We ran r2SCAN+SOC on La2CdSi (Pmmm) (remark: doubtful) and found that its average Fermi velocity is 2.861 10⁵ m/s.
We ran HSE on MoRu (Pmma) (remark: without LO-TO splitting) and found that its ω_max(Γ) is 206 cm^-1.
We ran GGA-PBEsol on ZnMoN2 (P6_3/mmc) (-1.5% biaxial strain in the (10-10) plane) and found that its lowest zone-center optical phonon frequency (negative if imaginary) is 77.04 cm^-1.
When InAl4P5 (Imm2) (+2.25% shear strain between [100] and [001]) is calculated with r²SCAN, the mean nearest-neighbour (NN) spacing is 2.382 Å, the min. Al–1NN distance is 2.362 Å and the longest Al–neighbour distance in the first coordination sphere is 2.403 Å.